Task: estimate the r2SCAN+U and HSE06 result for triclinic F6FeSn [P-1].
Answer: frequency of the most intense IR-active phonon 546 1/cm, absolute infrared intensity of the most intense band 386 km/mol, ΣI_IR 1861 km/mol and frequency of the highest polar LO mode 640 1/cm